Calculated properties

Crystal	Space group	Theory	Remark	Formation energy [eV per atom]
SrZnSn2 intermetallic	Cmcm	PBEsol	-	-0.44
CaHgGe (calcium mercury germanide)	P6_3mc	HSE06	doubtful: it includes the strain energy of another functional's geometry	-0.50